1. orthorhombic AuBiLaSb (Pmm2, #25): PET-OMAD-S (machine-learned potential) G_VRH 26.23 GPa, isotropic Young's modulus in the Voigt–Reuss–Hill (VRH) scheme 69.56 GPa, Poisson's ratio (Voigt–Reuss–Hill average) 0.326, v_L (polycrystal) 3.096 km/s, shear sound speed (polycrystalline) 1.573 km/s, Debye temperature from elastic wave velocities 176.9 K
2. monoclinic ordered In0.5Al0.5S (Cm, #8): MACE-MPA-0 (machine-learned potential) G_VRH 10.23 GPa, isotropic Young's modulus in the Voigt–Reuss–Hill (VRH) scheme 24.59 GPa, Poisson's ratio (Voigt–Reuss–Hill average) 0.202, v_L (polycrystal) 2.925 km/s, shear sound speed (polycrystalline) 1.788 km/s, Debye temperature from elastic wave velocities 196.7 K
3. monoclinic CuP3PbSi (Cm, #8): PET-OMat-S (machine-learned potential) G_VRH 29.98 GPa, isotropic Young's modulus in the Voigt–Reuss–Hill (VRH) scheme 78.43 GPa, Poisson's ratio (Voigt–Reuss–Hill average) 0.308, v_L (polycrystal) 4.604 km/s, shear sound speed (polycrystalline) 2.424 km/s, Debye temperature from elastic wave velocities 291.3 K
4. cubic Ag2Yb (Fd-3m, #227): PET-OMat-S (machine-learned potential) G_VRH 18.68 GPa, isotropic Young's modulus in the Voigt–Reuss–Hill (VRH) scheme 51.81 GPa, elastic tensor component C11 93.95 GPa, elastic tensor component C12 67.21 GPa, elastic tensor component C44 23.38 GPa, Poisson's ratio (Voigt–Reuss–Hill average) 0.387
5. hexagonal Cu5Mo (P-62m, #189): SevenNet-l3i5 (machine-learned potential) G_VRH 41.63 GPa, isotropic Young's modulus in the Voigt–Reuss–Hill (VRH) scheme 115.4 GPa, elastic tensor component C11 233.2 GPa, elastic tensor component C12 159.0 GPa, elastic tensor component C13 119.9 GPa, elastic tensor component C33 254.5 GPa
6. rhombohedral Au6BaCa3Cu2 (R3m, #160): MACE-MPA-0 (machine-learned potential) G_VRH 13.56 GPa, isotropic Young's modulus in the Voigt–Reuss–Hill (VRH) scheme 37.67 GPa, elastic tensor component C11 73.51 GPa, elastic tensor component C12 51.75 GPa, elastic tensor component C13 42.24 GPa, elastic tensor component C33 90.61 GPa
7. orthorhombic BIn3P4 (Amm2, #38): MACE-MPA-0 (machine-learned potential) G_VRH 26.46 GPa, isotropic Young's modulus in the Voigt–Reuss–Hill (VRH) scheme 70.35 GPa, Poisson's ratio (Voigt–Reuss–Hill average) 0.330, Vickers hardness predicted by an empirical model 3.995 GPa, v_L (polycrystal) 4.856 km/s, shear sound speed (polycrystalline) 2.448 km/s
8. tetragonal Cu4Ga2ScV (P4/mmm, #123): MACE-MPA-0 (machine-learned potential) (remark: not the ground state) G_VRH 35.06 GPa, isotropic Young's modulus in the Voigt–Reuss–Hill (VRH) scheme 94.55 GPa, elastic tensor component C11 167.0 GPa, elastic tensor component C12 44.38 GPa, elastic tensor component C13 98.96 GPa, elastic tensor component C33 118.7 GPa
9. Nb5VRhNi (Pmm2): PET-OMat-S (machine-learned potential) G_VRH 83.61 GPa, isotropic Young's modulus in the Voigt–Reuss–Hill (VRH) scheme 218.3 GPa, Poisson's ratio (Voigt–Reuss–Hill average) 0.306, v_L (polycrystal) 5.895 km/s, shear sound speed (polycrystalline) 3.119 km/s, Debye temperature from elastic wave velocities 408.9 K
10. VRuFeIn (F-43m), on the lattice of TaRuFeIn: PET-OMat-S (machine-learned potential) G_VRH 49.02 GPa, isotropic Young's modulus in the Voigt–Reuss–Hill (VRH) scheme 131.0 GPa, elastic tensor component C11 191.7 GPa, elastic tensor component C12 104.2 GPa, elastic tensor component C44 52.87 GPa, Poisson's ratio (Voigt–Reuss–Hill average) 0.336
11. orthorhombic Mn3NP (Cmcm, #63): MACE-MPA-0 (machine-learned potential) G_VRH 44.46 GPa, isotropic Young's modulus in the Voigt–Reuss–Hill (VRH) scheme 116.1 GPa, Poisson's ratio (Voigt–Reuss–Hill average) 0.305, v_L (polycrystal) 4.838 km/s, shear sound speed (polycrystalline) 2.561 km/s, Debye temperature from elastic wave velocities 392.0 K
12. Ir3RuTe8 (R-3): SevenNet-0 (machine-learned potential) G_VRH 35.71 GPa, isotropic Young's modulus in the Voigt–Reuss–Hill (VRH) scheme 97.59 GPa, elastic tensor component C11 170.5 GPa, elastic tensor component C12 98.92 GPa, elastic tensor component C13 97.27 GPa, elastic tensor component C33 168.1 GPa
13. triclinic C18H12N2Se2 (P-1, #2): r²SCAN+D3(BJ) (remark: doubtful: it relaxed to a cell whose proportions differ from the given one's by over 8%) G_VRH 5.80 GPa, isotropic Young's modulus in the Voigt–Reuss–Hill (VRH) scheme 15.17 GPa, Poisson's ratio (Voigt–Reuss–Hill average) 0.308
14. rhombohedral RbSScSe (R3m, #160): SevenNet-l3i5 (machine-learned potential) G_VRH 24.59 GPa, isotropic Young's modulus in the Voigt–Reuss–Hill (VRH) scheme 61.92 GPa, elastic tensor component C11 76.41 GPa, elastic tensor component C12 24.81 GPa, elastic tensor component C13 25.35 GPa, elastic tensor component C33 81.47 GPa
15. Ti6Cd2P (P-62m): PET-OMat-S (machine-learned potential) G_VRH 31.94 GPa, isotropic Young's modulus in the Voigt–Reuss–Hill (VRH) scheme 86.68 GPa, elastic tensor component C11 147.9 GPa, elastic tensor component C12 77.07 GPa, elastic tensor component C13 86.26 GPa, elastic tensor component C33 116.7 GPa
16. cubic CuRuZn2 (Fm-3m, #225): PET-OMAD-S (machine-learned potential) G_VRH 47.76 GPa, isotropic Young's modulus in the Voigt–Reuss–Hill (VRH) scheme 130.8 GPa, total-energy difference E − E_P4/mmm 88.21 meV atom⁻¹, Poisson's ratio (Voigt–Reuss–Hill average) 0.369
17. monoclinic As2Be4KP (C2/m, #12): SevenNet-0 (machine-learned potential) G_VRH 16.23 GPa, isotropic Young's modulus in the Voigt–Reuss–Hill (VRH) scheme 43.37 GPa, Poisson's ratio (Voigt–Reuss–Hill average) 0.336, v_L (polycrystal) 4.570 km/s, shear sound speed (polycrystalline) 2.270 km/s, Debye temperature from elastic wave velocities 295.7 K
18. monoclinic Br5C7N (Pc, #7): rVV10 G_VRH 4.60 GPa, isotropic Young's modulus in the Voigt–Reuss–Hill (VRH) scheme 12.40 GPa, Poisson's ratio (Voigt–Reuss–Hill average) 0.347
19. tetragonal AgO2Rb5Te (P4/mmm, #123), with the lattice vectors of Cs5AgO2Te: PBEsol G_VRH 7.13 GPa, isotropic Young's modulus in the Voigt–Reuss–Hill (VRH) scheme 17.63 GPa, elastic tensor component C11 20.19 GPa, elastic tensor component C12 3.52 GPa, elastic tensor component C13 6.93 GPa
20. tetragonal CInSc2Y (P4/mmm, #123): SevenNet-0 (machine-learned potential) G_VRH 37.11 GPa, isotropic Young's modulus in the Voigt–Reuss–Hill (VRH) scheme 97.49 GPa, elastic tensor component C11 170.9 GPa, elastic tensor component C12 62.52 GPa, elastic tensor component C13 47.03 GPa, elastic tensor component C33 136.5 GPa
21. monoclinic AsSc4SnTe2 (P2/m, #10), with the lattice vectors of Sc4GeAsTe2: PET-OMat-S (machine-learned potential) G_VRH 38.13 GPa, isotropic Young's modulus in the Voigt–Reuss–Hill (VRH) scheme 98.60 GPa, Poisson's ratio (Voigt–Reuss–Hill average) 0.293, v_L (polycrystal) 4.819 km/s, shear sound speed (polycrystalline) 2.608 km/s, Debye temperature from elastic wave velocities 303.5 K
22. hexagonal Pt2Te (P63/mmc, #194): SevenNet-l3i5 (machine-learned potential) G_VRH 30.48 GPa, isotropic Young's modulus in the Voigt–Reuss–Hill (VRH) scheme 85.48 GPa, elastic tensor component C11 182.8 GPa, elastic tensor component C12 136.2 GPa, elastic tensor component C13 122.6 GPa, elastic tensor component C33 181.7 GPa
23. AuSn (P4/mmm): PET-MAD-S 1.6 (machine-learned potential) (remark: doubtful) G_VRH 3.79 GPa, isotropic Young's modulus in the Voigt–Reuss–Hill (VRH) scheme 11.19 GPa, elastic tensor component C11 80.43 GPa, elastic tensor component C12 77.67 GPa, elastic tensor component C13 77.64 GPa, elastic tensor component C33 80.29 GPa; vs observed: AuSn (δ, P63/mmc): Young's modulus = 87 GPa (bulk specimen, nanoindentation)
24. orthorhombic Hf2Pt3 (Cmcm, #63): PET-MAD-S 1.6 (machine-learned potential) G_VRH 58.39 GPa, isotropic Young's modulus in the Voigt–Reuss–Hill (VRH) scheme 155.7 GPa, Poisson's ratio (Voigt–Reuss–Hill average) 0.333, v_L (polycrystal) 3.620 km/s, shear sound speed (polycrystalline) 1.811 km/s, Debye temperature from elastic wave velocities 232.6 K